Simulation summary

crystal & symmetry & system & method & remark & formation enthalpy [eV per atom] & measured \\
\hline
Ce₃In & Pm-3m, No. 221 & - & r²SCAN & doubtful: it includes the strain energy of another functional's geometry & -0.29 & - \\
In₇PAs₆ & R3m, No. 160 & - & SevenNet-0 (machine-learned potential) & - & -0.22 & - \\
In₂AlPSb₂ & Imm2, No. 44 & - & LDA & doubtful: it includes the strain energy of another functional's geometry & -0.15 & - \\
Cs2PbGeI6 & Fm-3m & - & r²SCAN & - & -1.19 & - \\
Cu₆SnPb & Pmm2, No. 25 & - & r²SCAN & doubtful: it includes the strain energy of another functional's geometry & 0.11 & - \\
TaVN2 & Imm2 & - & MACE-MPA-0 (machine-learned potential) & - & -0.97 & - \\
LiLaSn₂O₆ & I-42m, No. 121 & - & RPBE & doubtful: it includes the strain energy of another functional's geometry & -1.87 & - \\
TiMo₂ReS₈ & P3m1, No. 156 & - & PBE+D3(BJ) & - & -0.93 & - \\
Sn₄C₉Si₃ & P3m1, No. 156 & - & MACE-MPA-0 (machine-learned potential) & - & 0.90 & - \\
Pb2SeTe & R-3m & - & GGA-PBEsol & - & -0.45 & - \\
Ta₃Ni₂Zn & Fd-3m, No. 227 & - & GGA-PBE & - & -0.11 & - \\
CuZnO₂ & P4mm, No. 99 & - & r²SCAN & doubtful: it includes the strain energy of another functional's geometry & -0.90 & - \\
ReAg & Cmmm & - & PET-OMat-S (machine-learned potential) & - & 0.69 & - \\
WFe₂Al & Fm-3m, No. 225 & - & GGA-PBEsol & not the ground state & -0.25 & - \\
Mg5S4Te & I-4m2 & - & GGA-PBEsol & - & -1.27 & - \\
TiPdNi₂Si₈ & Cmmm, No. 65 & - & GGA-PBE & doubtful: it includes the strain energy of another functional's geometry & -0.23 & - \\
AgBiSe2 & I41/amd & - & PET-OMat-S (machine-learned potential) & - & -0.21 & AgBiSe2 (P-3m1): formation enthalpy -94.1 kJ/mol (298 K, EMF) \\
In₂Ga₃AlN₆ & Cm, No. 8 & - & GGA-PBE & - & -0.40 & - \\
Pb₂SSe & C2/m, No. 12 & - & GGA-PBEsol & - & -0.54 & - \\
HfMn₆Ge₆ & P6/mmm, No. 191 & - & PET-OMat-S (machine-learned potential) & - & -0.31 & - \\
BaPbSn₂O₆ & Amm2, No. 38 & - & GGA-PBEsol & - & -1.93 & - \\
Li₂MnGaF₇ & Imma, No. 74 & - & PBE+U & - & -2.97 & - \\
Cd3SeTe2 & Cm & Cm order with 44% unlike pairs & GGA-PBEsol & - & -0.43 & - \\
SnZnO₂ & P-4m2, No. 115 & - & MACE-MPA-0 (machine-learned potential) & doubtful: it relaxed to a cell whose proportions differ from the given one's by over 8% & -1.21 & - \\